DFT results

At the r2SCAN with HSE06 band edges level, $\mathrm{H_{i}}$ in hexagonal perovskite Ba$_{5}$Ta$_{4}$O$_{15}$ (in the growth environment that most promotes this defect) shows a formation energy for E$_{F}$ in the middle of the band gap of -0.05 eV.
At the r2SCAN with HSE06 band edges level, $\mathrm{V_{O}}$ in α-anhydrous magnesium sulfate (8g site at (0.23, 0.46, 0.25), under growth conditions most favorable to the defect) (remark: further charges may be stable) shows a formation energy for E$_{F}$ in the middle of the band gap of 1.43 eV.
According to r2SCAN with HSE06 band edges, $\mathrm{F_{O}}$ in rhombohedral perovskite lanthanum aluminium oxide (in the growth environment that most promotes this defect) (remark: further charges may be stable) has a formation energy for E$_{F}$ in the middle of the band gap of -0.89 eV.
At the r2SCAN with HSE06 band edges level, $\mathrm{Pm_{Hg}}$ in Mg$_{2}$HgS$_{3}$ [Fdd2, No. 43] (in the growth environment that most promotes this defect) (remark: further charges may be stable) shows a formation energy for E$_{F}$ in the middle of the band gap of 0.90 eV.